| Compound | Space group | Theory | Result |
|---|---|---|---|
| orthorhombic AgTeO4 | #29 | DFT (r2SCAN) | volume 12.2 Å³ per atom |
| orthorhombic VCo6Ga5 | #65 | DFT (r2SCAN) | states at the Fermi level 0.35 per eV per atom |